Simulation summary

## gaseous InH(OMe)⁻, anion of: hydrido(methoxo)indium
ωB97M-V//ωB97X-D3(BJ) results
multiplicity of the electronic ground state: 1

## gaseous Mo(C6H6)⁻, anion of: (benzene)molybdenum
ωB97M-V//ωB97X-D3(BJ) results
multiplicity of the electronic ground state: 2

## gaseous W(CO)5(NH3)
ωB97M-V//PBE0-D3(BJ) results
ground-state spin multiplicity (2S+1): 1

## gaseous [Au(iPr-fmd)]2, iPr-fmd: N,N'-diisopropylformamidinato
ωB97M-V//PBE0-D3(BJ) results
ground-state spin multiplicity (2S+1): 1

## gaseous NEt⁺, rearranged, cation of: ethylnitrene
ωB97M-V//ωB97X-D3(BJ) results
multiplicity of the electronic ground state: 2

## gaseous WHCl4⁺, cation of: tetrachlorohydridotungsten
ωB97M-V//ωB97X-D3(BJ) results
multiplicity of the electronic ground state: 1

## gaseous SiF3
ωB97M-V//ωB97X-D3(BJ) results
ground-state spin multiplicity (2S+1): 2

## gaseous BMe(PH3)⁻, anion of: methyl(phosphine)boron
ωB97M-V//ωB97X-D3(BJ) results
multiplicity of the electronic ground state: 2

## gaseous Rh(PF3)4⁻, anion of: tetrakis(trifluorophosphine)rhodium
ωB97M-V//ωB97X-D3(BJ) results
multiplicity of the electronic ground state: 1

## gaseous SbOCl2⁺, rearranged, cation of: dichlorooxoantimony
ωB97M-V//ωB97X-D3(BJ) results
multiplicity of the electronic ground state: 1

## gaseous VI4
ωB97M-V//PBE0-D3(BJ) results
ground-state spin multiplicity (2S+1): 2

## gaseous InH(OH2), name: aquahydridoindium
ωB97M-V//ωB97X-D3(BJ) results
multiplicity of the electronic ground state: 1